1. B-O5Ta2 in No. 15: r2SCAN shortest bond length from O to its first coordination sphere 1.837 Å, maximum first-shell bond length around oxygen 2.154 Å